Simulation summary

Ba2SrTi3O9 (barium strontium titanium oxide) (#99), neutral Ti vacancy (site 1 of 3), periodic cell with 30 atoms
functional: GGA-PBE
average outward breathing displacement of the defect's nearest neighbours: 0.116 angstrom
maximum atomic displacement in the host lattice: 0.213 angstrom

ZnSiCl6 (#148), neutral Si on the Zn site, periodic cell with 32 atoms
functional: r²SCAN
average outward breathing displacement of the defect's nearest neighbours: 0.081 angstrom
maximum atomic displacement in the host lattice: 0.091 angstrom

FeSb2 (iron antimonide) (#140), neutral Fe on the Sb site, periodic cell with 24 atoms
functional: GGA-PBEsol
average outward breathing displacement of the defect's nearest neighbours: -0.065 angstrom
maximum atomic displacement in the host lattice: 0.225 angstrom

Ge2SbGaTe5 (P3m1), neutral Ge-on-Ga antisite, 36-atom cell
functional: rev-vdW-DF2
average outward breathing displacement of the defect's nearest neighbours: 0.038 angstrom
maximum atomic displacement in the host lattice: 0.054 angstrom

ordered Sn0.125Ge0.875 (#156), neutral Ge vacancy (site 4 of 7), periodic cell with 32 atoms
functional: r²SCAN
average outward breathing displacement of the defect's nearest neighbours: -0.123 angstrom
maximum atomic displacement in the host lattice: 0.410 angstrom

ordered Ge0.625Si0.375 (#156), neutral Si vacancy (site 1 of 3), periodic cell with 32 atoms
functional: GGA-PBEsol
average outward breathing displacement of the defect's nearest neighbours: -0.259 angstrom
maximum atomic displacement in the host lattice: 0.576 angstrom

intermetallic TiWAl6 (#12), neutral W on the Al site (next to 8 Al, 1 Ti and 3 W), periodic cell with 24 atoms
functional: r²SCAN
average outward breathing displacement of the defect's nearest neighbours: -0.022 angstrom
maximum atomic displacement in the host lattice: 0.073 angstrom

ZrTiN2 (R-3m), neutral N vacancy (next to 6 Ti), 32-atom cell
functional: GGA-PBE
average outward breathing displacement of the defect's nearest neighbours: 0.098 angstrom
maximum atomic displacement in the host lattice: 0.098 angstrom

Ga4TeSe2S (#156), neutral Se vacancy (site 1 of 2), periodic cell with 32 atoms
functional: PBE+D3(BJ)
average outward breathing displacement of the defect's nearest neighbours: -0.178 angstrom
maximum atomic displacement in the host lattice: 0.182 angstrom

Ru2Co3Si5 (ruthenium cobalt silicide) (#123), neutral Co on the Si site (site 3 of 3), periodic cell with 40 atoms
functional: GGA-PBEsol
average outward breathing displacement of the defect's nearest neighbours: 0.027 angstrom
maximum atomic displacement in the host lattice: 0.154 angstrom

marcasite-type RuAs2 (#58), neutral Ru vacancy, periodic cell with 24 atoms
functional: r²SCAN
average outward breathing displacement of the defect's nearest neighbours: -0.061 angstrom
maximum atomic displacement in the host lattice: 0.151 angstrom

ordered Sn0.75Ge0.25O2 (#10), neutral O vacancy (site 1 of 4), periodic cell with 24 atoms
functional: GGA-PBEsol
average outward breathing displacement of the defect's nearest neighbours: -0.039 angstrom
maximum atomic displacement in the host lattice: 0.296 angstrom